{"compound": "YAgS2", "space_group": "No. 156", "method": "vdW-DF3-opt1", "hole effective mass m_h* harmonically averaged over directions [m0]": 0.558}
{"compound": "SmRhO3", "space_group": "No. 62", "system": "(001) facet, film 8.0 angstroms in thickness", "method": "MACE-MPA-0+D3(BJ) (machine-learned potential)", "surface energy [J m⁻²]": 1.70}
{"compound": "La2AsTe", "space_group": "No. 166", "system": "(11-20) facet, film 11.0 angstroms in thickness", "method": "HSE06 hybrid DFT", "density of states within about 0.2 eV of the Fermi energy [states/eV per atom]": 0.352}
{"compound": "HfNbInC", "space_group": "P-3m1", "system": "neutral C vacancy (next to 6 Nb), 32-atom cell", "method": "BEEF-vdW", "density of states within about 0.4 eV of the Fermi energy [states/eV per atom]": 0.515}
{"compound": "TiPt2CuAl2", "space_group": "No. 10", "system": "(110) facet, film 11.3 angstroms in thickness", "method": "HSE06 hybrid DFT", "theoretical band gap [eV]": 0.00}
{"compound": "KBa2TlI6", "space_group": "No. 146", "system": "Na_Ba (site 1 of 2), sublattice concentration 1/8", "method": "r2SCAN meta-GGA", "total spin moment per cell [Bohr magnetons]": 1, "maximum spin magnetic moment on a single atom [Bohr magnetons]": 0.228}
{"compound": "Ba4Au3Zn", "space_group": "No. 25", "system": "In_Zn, sublattice concentration 1/4", "method": "PET-OMAD-S (machine-learned potential)", "energy of substitution [eV]": -0.37}
{"compound": "YRuCo2Ga4", "space_group": "No. 166", "system": "(10-10) facet, film 3.5 angstroms in thickness", "method": "PBEsol+DMFT", "theoretical band gap [eV]": 0.00}